First-principles data

Q: What does PBE0-D3(BJ)//ωB97X-D3(BJ) give for gaseous Co(SiCl3)Cl (remark: a ground state's spin is unsure)?
A: The energy of the doublet relative to the quartet is 33.9 kJ/mol.